{"compound": "wurtzite gallium nitride", "system": "Fe on the Ga site, charge -1, spin 2, about Cs symmetry, nucleus: Ga with 4 N at 1.90 to 1.96 Å, 3.19 Å from the atom with the most spin, mean of 2 alike", "method": "DD-PBE0 on HSE06 geometries", "remark": "the isotropic part lacks core polarization", "isotropic ⁶⁹Ga hyperfine coupling a [MHz]": 3.40, "axial ⁶⁹Ga hyperfine coupling b (A∥ = a + 2b) [MHz]": 0.49}